| crystal | space group | functional | distance to the next valence band [eV] |
|---|---|---|---|
| Sn2TeS6 | P-31m | r2SCAN+rVV10 | 1.11 |
| Fr6 Ni1 O8 Si2 | P-1, triclinic | r2SCAN+U | 0.01 |